DFT results

LiGeBiS3 [P3m1]
functional: r2SCAN
bulk modulus B: 44 GPa

LiNa2AgO2 [I4/mmm]
functional: PBEsol
bulk modulus B: 50 GPa